DFT results

r²SCAN run on InNaS2 (C2) finished: computed band-gap energy = 2.19 eV [observed: InNaS2 (R-3m): band gap 2.3 eV]
HSE06 run on Nb2LuLaO8 (Cm), (001)-plane biaxial strain: +2%, cell clamped out of plane finished: computed Eg (direct) = 4.534 eV
PBEsol run on InLa2Si2 (Immm) finished: ΔHf = -0.67 eV atom⁻¹
HSE06 run on MnTi4Hf (C2/m), -2.4% (001) biaxial strain finished: D(E) averaged from about 0.2 eV below to about 0.2 eV above EF = 0.447 states/eV per atom, strain energy = 18.71 meV/atom, average in-plane stress (tensile positive) = -7.681 GPa
PBEsol run on AgBiOTe (P4/nmm) (remark: doubtful: the differences between the cells may be largely numerical noise or rounding; without LO-TO splitting) finished: ω_max(Γ) = 363 1/cm
vdW-DF-cx run on WVSiGe (Pmm2), on the lattice of WTiSiGe finished: D(E) averaged from about 0.2 eV below to about 0.2 eV above EF = 0.770 states/eV per atom
HSE06 run on Si4C3Ge (Pmm2), 3 GPa finished: lowest zone-center optical phonon frequency (negative if imaginary) = 140.6 1/cm
PBEsol run on Nb7Pt (I4/mmm) (remark: without LO-TO splitting) finished: ω_max(Γ) = 240 1/cm